Calculated properties

Cl5Cs2IrO in Cmcm by GW (G₀W₀@r2SCAN) -> computed largest spacing between adjacent energy levels near the Fermi level 3.783 eV, computed energy separation between the highest filled and lowest empty states 3.783 eV
Mo3V5 in P4/mmm by DFT-PBEsol -> lowest q = 0 optical phonon frequency ν_opt (minus sign if imaginary) 36.64 cm-1
O4TiV in P2_1/m by DFT-HSE06 -> computed energy separation between the highest filled and lowest empty states 2.732 eV, largest atomic spin magnetic moment 0.790 Bohr magnetons
Li2TeF6 in P-31m by DFT-PBEsol -> mean high-frequency relative permittivity 2.737, n∞ (orientational average) 1.655, birefringence n∥ − n⊥ relative to the optic axis 0.004
Cu2ZrTe3 in C2/m, Bi substituting for Te (next to 2 Cu and 2 Zr), 1 in 12 by N12 -> average DOS within approximately ±0.4 eV of the Fermi level 0.259 states/eV per atom
CdHg2SeTe2 in Imm2 by Stillinger-Weber (force field) (remark: without LO-TO splitting) -> maximum zone-center phonon frequency (no LO-TO splitting) 228 cm-1
Nb3CN2 in P-6m2, neutral C vacancy, 48-atom cell by DFT-r2SCAN -> average DOS within approximately ±0.4 eV of the Fermi level 0.364 states/eV per atom
LaSi4Y3 in Amm2 by HISS+SOC -> average DOS within approximately ±0.4 eV of the Fermi level 0.473 states/eV per atom, mixing energy relative to LaSi and YSi in the Cmcm structure 35.76 meV/atom
famatinite Cu3S4Sb, substitutional cadmium impurity at the antimony site (Cd_Sb), on 1 of 4 sublattice sites by PET-OMat-S (machine-learned potential) -> energy of substitution -0.19 eV
GaMg2SnSr2 in P2_1/m by DFT-PBEsol -> average DOS within approximately ±0.4 eV of the Fermi level 0.453 states/eV per atom
ordered Sn0.4Ge0.6Se0.2Te0.8 in R3m, (11-20)-oriented surface, film 4.3 angstroms in thickness by DFT-HSE06 -> ⟨dNN⟩ 2.763 Å, film thickness (nucleus to nucleus) 2.250 Å, smallest interatomic separation 2.720 Å
Fe2NiPt in I4/mmm by EAM (force field) -> atomic volume 11.8 Å^3/atom
CMg2Rh6 in Fm-3m, (111)-oriented surface, film 13.6 angstroms in thickness by r2SCAN+D3(BJ) -> workfunction 4.69 eV
MnFeAl2 in I-4m2 by HISS -> computed band gap Eg 0.00 eV
AlGeTa4 in I422 by DFT-r2SCAN -> atomic volume 16.8 Å^3/atom
ordered Sn0.5Si0.5O2 in P6_3 by DFT-r2SCAN -> ΔHf -2.22 eV/atom
Ag2Al8Cu3 in Cmmm, substitutional zinc impurity at the silver site (Zn_Ag), on 1 of 4 sublattice sites by SCAN+rVV10 -> average DOS within approximately ±0.4 eV of the Fermi level 0.262 states/eV per atom
MnNb3Se6 in P6_322, substitutional iodine impurity at the selenium site (I_Se), on 1 of 24 sublattice sites by DFT-HSE06 -> energy of substitution 0.80 eV
Rh8Ti in I4/mmm by DFT-PBEsol -> atomic volume 13.7 Å^3/atom
TaCoCuAl in F-43m, Ir substituting for Co, 1 in 8 by AM05 (remark: doubtful: it includes the strain energy of another functional's geometry) -> energy of substitution -0.60 eV
Pd3Pt in I4/mmm, (100)-oriented surface, film 5.8 angstroms in thickness by mBEEF -> average DOS within approximately ±0.2 eV of the Fermi level 1.748 states/eV per atom
Al4As3In2P3 in P3m1, substitutional antimony impurity at the phosphorus site (Sb_P) (site 3 of 3), on 1 of 12 sublattice sites by DFT-HSE06 -> computed largest spacing between adjacent energy levels near the Fermi level 1.577 eV, computed energy separation between the highest filled and lowest empty states 1.577 eV
Mo3S5Se3Ti in Cm, neutral sulfur-on-molybdenum antisite (S_Mo) (site 2 of 3), 24 atoms per supercell, pure elements as reference by PET-OMat-S (machine-learned potential) (remark: doubtful: it includes the strain energy of another functional's geometry) -> defect formation energy 5.77 eV
ordered AgAlSe1.5Te0.5 in C2 by PET-OMat-S (machine-learned potential) -> Hill-averaged shear modulus GH 17.53 GPa, polycrystalline Young's modulus (Hill) 46.94 GPa, Poisson's ratio from the Hill-averaged bulk and shear moduli 0.339
GaNNb2 in P6_3/mmc, (11-20)-oriented surface, film 7.8 angstroms in thickness by DFT-r2SCAN -> average DOS within approximately ±0.2 eV of the Fermi level 0.593 states/eV per atom
barium holmium tantalate in I4/m by DFT-r2SCAN -> net spin moment 0.40 μ_B/atom
F8Fe2Hf in I-42m by DFT-PBEsol -> ΔHf -2.68 eV/atom
CaCo6Sb4 in P-6m2, Pb substituting for Sb (9-fold site), 1 in 12 by r2SCAN-L (remark: doubtful) -> total spin magnetic moment of the cell 8.489 Bohr magnetons, largest atomic spin magnetic moment 0.577 Bohr magnetons
TiPtSi in P63mc, neutral Si vacancy, 36-atom cell by DFT-r2SCAN -> average DOS within approximately ±0.4 eV of the Fermi level 0.426 states/eV per atom
Be2CaN2 in I4/mcm, (100)-oriented surface, film 5.5 angstroms in thickness by r2SCAN+D4 -> computed lowest direct band-gap energy E_dir 2.171 eV
CdO8Sn7 in Pmm2, neutral tin vacancy (V_Sn) (site 3 of 4), supercell of 32 atoms by r2SCAN+rVV10 -> mean outward relaxation of the nearest neighbours around the defect 0.238 Å, largest displacement magnitude among host-lattice atoms 0.354 Å
F3In2 in C2/m by AM05 -> lowest q = 0 optical phonon frequency ν_opt (minus sign if imaginary) 55.35 cm-1